{"compound": "Cr2NiSi2O8", "space_group": "P21/c", "method": "r2SCAN+U", "calculated band gap [eV]": 3.02}